r²SCAN gives Nb₂O₅ (space group I4̄) a density of 4.58 g/cc, a decomposition energy (negative if stable) of 6 meV/atom and an energy of cohesion of 6.75 eV per atom. Measurements on Nb2O5 (phase not stated) find a density of 4.7 g/cm³ and a cohesive energy of 6.79 eV per atom.

GGA-PBEsol predicts that LiLaNi (space group Pnma) has a density of 5.79 g/cc and a DOS at E_F of 0.67 per eV per atom.

r²SCAN+rVV10 gives Cd₃PtS₄ (space group P4̄3m) a density of 5.77 g/cc, an energy of cohesion of 3.22 eV per atom and a DOS at E_F of 0.207 per eV per atom.

r²SCAN+U predicts that Sr₇LaMn₈Se₈O₄₈ (space group P1) has a density of 4.76 g/cc and a decomposition energy (negative if stable) of 86 meV/atom.

r²SCAN gives Ba₂GeSi₃ (space group Pnma) a density of 4.02 g/cc, a decomposition energy (negative if stable) of 2 meV/atom and an energy of cohesion of 4.16 eV per atom.

r²SCAN predicts that NiGaSn (space group P4/nmm) has a density of 7.87 g/cc, a decomposition energy (negative if stable) of 94 meV/atom, an energy of cohesion of 3.77 eV per atom and a DOS at E_F of 0.35 per eV per atom.

r²SCAN predicts that MgZnGaSbN4 (space group Pc) has a density of 5.53 g/cc, a decomposition energy (negative if stable) of 38 meV/atom and an energy of cohesion of 3.81 eV per atom.

r²SCAN gives FeNiBeSi (space group F-43m) a density of 6.47 g/cc, a decomposition energy (negative if stable) of 11 meV/atom, an energy of cohesion of 4.83 eV per atom and a DOS at E_F of 0.32 per eV per atom.

revTPSS gives V₈Si₈As₇Te (space group P4mm) a density of 6.21 g/cc and a DOS at E_F of 0.24 per eV per atom.

r²SCAN+rVV10 gives zinc-blende GaP (space group F-43m) a density of 4.16 g/cc, a decomposition energy (negative if stable) of -438 meV/atom and an energy of cohesion of 3.80 eV per atom. Measurements on it find a density of 4.138 g/cm³ (cubic, 300 K) and a cohesive energy of 174 kcal/mol (zincblende).

r²SCAN gives Re₂AlB₂ (space group Cmmm) a density of 13.23 g/cc, a decomposition energy (negative if stable) of 167 meV/atom, an energy of cohesion of 6.46 eV per atom and a DOS at E_F of 0.27 per eV per atom.

r²SCAN gives K2Th2O5 (space group Pnna) a density of 5.82 g/cc, a decomposition energy (negative if stable) of 144 meV/atom and an energy of cohesion of 6.22 eV per atom.